Computed values

Task: estimate the MACE-MPA-0 (machine-learned potential) result for tetragonal AlAuTa2 [P4/mmm] (remark: without LO-TO splitting).
Answer: highest zone-center phonon 270 cm⁻¹